r2SCAN meta-GGA gives BaPdIn$_5$ [P4/mmm] a states at the Fermi level per eV per atom of its element (Ba 5d) of 0.43, a states at the Fermi level per eV per atom of its element (Pd 4d) of 0.17, a states at the Fermi level per eV per atom of its element (In 5s) of 0.071 and a states at the Fermi level per eV per atom of its element (In 5p) of 0.33.
r2SCAN meta-GGA predicts that β-copper(I) antimonide has a states at the Fermi level per eV per atom of its element (Cu 3d) of 0.081, a states at the Fermi level per eV per atom of its element (Sb 5s) of 0.068 and a states at the Fermi level per eV per atom of its element (Sb 5p) of 0.31.
r2SCAN meta-GGA gives ZrNiRhZn [I-4m2] a states at the Fermi level per eV per atom of its element (Zr 4d) of 0.53, a states at the Fermi level per eV per atom of its element (Ni 3d) of 0.24, a states at the Fermi level per eV per atom of its element (Rh 4d) of 0.20 and a states at the Fermi level per eV per atom of its element (Zn 3d) of 0.009.
r2SCAN meta-GGA predicts that Ti3Nb3Sb2 [Pmm2] has a states at the Fermi level per eV per atom of its element (Ti 3d) of 1.51, a states at the Fermi level per eV per atom of its element (Nb 4d) of 1.18, a states at the Fermi level per eV per atom of its element (Sb 5s) of 0.022 and a states at the Fermi level per eV per atom of its element (Sb 5p) of 0.15.